Simulation summary

TASK run on VSnO4 in P-421m, 2 + 2 superlattice finished: largest spin moment on one atom = 1.147 μB